{"compound": "gas-phase reaction Mg(NEt2)2 → MgH(NEt2) + EtN=CHMe", "method": "transition-state theory on CCSD(T)//PBE0-D3(BJ)", "remark": "not checked against measurements; the saddle lies below the separated products", "log10 k_uni (s⁻¹) in the high-pressure limit at 200 °C": -1.1, "log10 k_uni (s⁻¹) in the high-pressure limit at 300 °C": 1.5, "log10 k_uni (s⁻¹) in the high-pressure limit at 400 °C": 3.3}
{"compound": "the gas-phase reaction BH2(NiPr2) → BH3 + iPrN=CMe2", "method": "transition-state theory on r2SCAN-D4//PBE0-D3(BJ)", "remark": "not checked against measurements; the saddle lies below the separated products", "log10 k_uni (s⁻¹) in the high-pressure limit at 200 °C": -6.1, "log10 k_uni (s⁻¹) in the high-pressure limit at 300 °C": -2.3, "log10 k_uni (s⁻¹) in the high-pressure limit at 400 °C": 0.1}
{"compound": "gas-phase reaction Ga(nPr)Cl2 → GaHCl2 + propene", "method": "transition-state theory on ωB97M(2)//PBE0-D3(BJ)", "remark": "not checked against measurements", "log10 k_uni (s⁻¹) in the high-pressure limit at 200 °C": -7.5, "log10 k_uni (s⁻¹) in the high-pressure limit at 300 °C": -3.9, "log10 k_uni (s⁻¹) in the high-pressure limit at 400 °C": -1.4}
{"compound": "gas-phase reaction PH2(NMe2) → PH + HNMe2", "method": "transition-state theory on PBE0-D3(BJ)", "remark": "not checked against measurements; the saddle lies below the separated products; the products need a change of spin", "log10 k_uni (s⁻¹) in the high-pressure limit at 200 °C": -9.9, "log10 k_uni (s⁻¹) in the high-pressure limit at 300 °C": -5.9, "log10 k_uni (s⁻¹) in the high-pressure limit at 400 °C": -3.0}